monoclinic ZrO₂, point defect As_Zr, charge 0, spin 1/2, about C1 symmetry, nucleus: Zr with 7 O at 2.04 to 2.27 Å, 3.68 Å from the atom with the most spin; DD-PBE0 on HSE06 geometries (remark: this charge is never the stable one); e²qQ/h (⁹¹Zr): 24.6 MHz; net unpaired spin inside the atomic Voronoi polyhedron: 0.008 electrons